First-principles data

At the DFT (PBEsol) level, Al$_{3}$AgBa [I4mm] (on the lattice of BaAgGa3) shows a mean density of states in a window of roughly ±0.2 eV centred on E$_{F}$ of 0.483 states/eV per atom, a polarization-averaged intraband plasma energy of 4.828 eV, a Drude ħω_p (ab-plane component) of 5.084 eV, a ρ × λ (directional average) of 14.03 10⁻¹⁶ Ω m², a ρ$_{0λ}$ within the basal plane of 12.31 10⁻¹⁶ Ω m² and a product of resistivity and electron mean free path along the c direction of 19.43 10⁻¹⁶ Ω m².

At the vdW-DF3-opt1 level, InCa$_{3}$N [Pm$\bar{3}$m] shows a mean density of states in a window of roughly ±0.2 eV centred on E$_{F}$ of 0.705 states/eV per atom.

According to r²SCAN+SOC, Rh$_{3}$W [P6$_{3}$/mmc] has a mean density of states in a window of roughly ±0.2 eV centred on E$_{F}$ of 0.738 states/eV per atom.

According to WC, AlW$_{2}$C [P6$_{3}$/mmc] has a mean density of states in a window of roughly ±0.2 eV centred on E$_{F}$ of 0.641 states/eV per atom.